Task: estimate the ωB97M-V//ωB97X-D3(BJ) result for the gas-phase dissociative electron attachment e⁻ + SiMe2(OSiH3) → SiMe2⁻ + SiH3O (remark: not checked against measurements).
Answer: reaction threshold energy from thermochemistry at 0 K 4.07 eV

Task: estimate the r2SCAN-D4//ωB97X-D3(BJ) result for the gas-phase ion-pair process e⁻ + Pt(PF$_{3}$)$_{2}$ → Pt(PF$_{3}$)⁺ + PF$_{3}$⁻ + e⁻ (remark: not checked against measurements).
Answer: reaction threshold energy from thermochemistry at 0 K 11.03 eV

Q: What does ωB97M-V//ωB97X-D3(BJ) give for gas-phase negative ion formation via e⁻ + AlF(NH$_{2}$)$_{2}$ → Al(NH$_{2}$)$_{2}$ + F⁻ (remark: not checked against measurements)?
A: The reaction threshold energy from thermochemistry at 0 K is 3.62 eV.

Q: What does CCSD(T)//ωB97X-D3(BJ) give for the gas-phase dissociative ionization e⁻ + Mo(NtBu)H → MoH⁺ + NtBu + 2 e⁻ (remark: not checked against measurements; a large triples correction)?
A: The reaction threshold energy from thermochemistry at 0 K is 11.98 eV.

Q: What does CCSD(T)//ωB97X-D3(BJ) give for the gas-phase ion-pair process e⁻ + MoOCl(NH$_{2}$) → MoOCl⁺ + NH$_{2}$⁻ + e⁻ (remark: not checked against measurements; some of this molecule's thresholds have a large triples correction; a ground state's spin is unsure)?
A: The reaction threshold energy from thermochemistry at 0 K is 11.30 eV.

Q: What does PBE0-D3(BJ)//ωB97X-D3(BJ) give for the gas-phase dissociative ionization e⁻ + Mo(NtBu)Me2 → Mo(NtBu)Me + CH3⁺ + 2 e⁻ (remark: not checked against measurements)?
A: The reaction threshold energy from thermochemistry at 0 K is 12.58 eV.

Task: estimate the r2SCAN-D4//ωB97X-D3(BJ) result for the gas-phase ion-pair process e⁻ + CH$_{2}$OH → CH$_{2}$⁺ + OH⁻ + e⁻ (parent molecule: hydroxymethyl radical) (remark: not checked against measurements).
Answer: reaction threshold energy from thermochemistry at 0 K 13.37 eV

Q: What does ωB97M-V//ωB97X-D3(BJ) give for the gas-phase dissociative ionization e⁻ + GeH3(NEtMe) → GeH3⁺ + NEtMe + 2 e⁻ (remark: not checked against measurements)?
A: The reaction threshold energy from thermochemistry at 0 K is 10.84 eV.